Simulation summary

When monolayer BN supported by a polar CuInP₂Se₆ monolayer (√7×√7 overlayer rotated by 19° on a 1×1 polar layer strained to match it, the polar layer's out-of-plane polarization pointing into BN, which sits on the side holding the Cu) is calculated with rev-vdW-DF2 (remark: not checked against measurements; sensitive to the choice of valence shells), the interlayer binding energy is 15.96 meV/Å² and the interlayer spacing between the facing atomic planes is 3.440 Å.
When a 6-layer stack of MoS2 in AbA CaC AbA BcB AbA BcB stacking (sites lettered from the bottom, anions in capitals) is calculated with optB86b-vdW (remark: not checked against measurements; this method probably binds layers somewhat too strongly), the interlayer binding energy (per interface) is 25.23 meV/Å².
When single-layer PtS₂ stacked on polar single-layer Ga₂Te₃ with the α-In₂Se₃ structure (2×2/√3×√3 interface, twist θ = 30°, polar sheet strained to commensurability, its P toward PtS₂, contact on its CN = 4 side) is calculated with r2SCAN+rVV10 (remark: not checked against measurements; rough, as the gap is nearly or fully closed), the interlayer binding energy is 13.84 meV/Å², the interlayer spacing between the facing atomic planes is 3.550 Å, the electrostatic potential step (vacuum above minus below) is 0.635 V and the electron transfer from the polar layer to PtS2 is 6.71 ×10¹² cm⁻².
We ran rev-vdW-DF2 on an AbA–CaC–BcB–AbA–BaB-stacked 5-layer WSe₂ (stacking listed bottom to top, anions in uppercase) (remark: not checked against measurements; sensitive to the choice of valence shells) and found that its interlayer binding energy (per interface) is 22.64 meV/Å².
When 5-ML WS₂ with AbA/CaC/AcA/CaC/AbA interlayer registry (stacking listed bottom to top, anions in uppercase) is calculated with rev-vdW-DF2 (remark: not checked against measurements; this method probably binds layers somewhat too strongly), the interlayer binding energy (per interface) is 22.70 meV/Å².
We ran r2SCAN+rVV10 on single-layer HfSe₂ stacked on polar single-layer In₂Te₃ with the α-In₂Se₃ structure (2×2 overlayer on a (√3×√3)R30° polar substrate strained to fit, octahedral side up, substrate P↓ (away from HfSe₂)) (remark: not checked against measurements) and found that its interlayer binding energy is 13.27 meV/Å², its interlayer spacing between the facing atomic planes is 3.540 Å, its electrostatic potential step (vacuum above minus below) is -1.054 V and its electron transfer from the polar layer to HfSe2 is 1.41 ×10¹² cm⁻².
We ran rev-vdW-DF2 on a bilayer of WSiGeN4 (N-Si-N-W-N-Ge-N from the bottom) sliding from AbBcBbA BcCaCcB to AbBcBbA CaAbAaC stacking (stacking listed bottom to top, anions in uppercase) (remark: not checked against measurements; this method probably binds layers somewhat too strongly) and found that its interlayer binding energy (in AbBcBbA CaAbAaC stacking) is 22.84 meV/Å², its sliding barrier (out of AbBcBbA CaAbAaC stacking) is 15.79 meV per unit cell, its sliding barrier per area (out of AbBcBbA CaAbAaC stacking) is 2.082 meV/Å² and its sliding barrier (out of AbBcBbA BcCaCcB stacking) is 10.10 meV per unit cell.
When a bilayer of GaSe-type Ga2SSe (S-Ga-Ga-Se from the bottom) on H-MoTe2 sliding from AbA BccB to AbA CaaC stacking (site order bottom to top, uppercase = anion, coherently strained layers) is calculated with r2SCAN+rVV10 (remark: not checked against measurements), the interlayer binding energy (in AbA BccB stacking) is 17.71 meV/Å², the sliding barrier (out of AbA BccB stacking) is 19.89 meV per unit cell, the sliding barrier per area (out of AbA BccB stacking) is 1.772 meV/Å² and the sliding barrier (out of AbA CaaC stacking) is 10.02 meV per unit cell.
We ran optB86b-vdW on a 6-layer stack of BN in Ab Bc Ca Ab Ca Bc stacking (stacking listed bottom to top, anions in uppercase) (remark: not checked against measurements; this method probably binds layers somewhat too strongly) and found that its interlayer binding energy (per interface) is 25.64 meV/Å².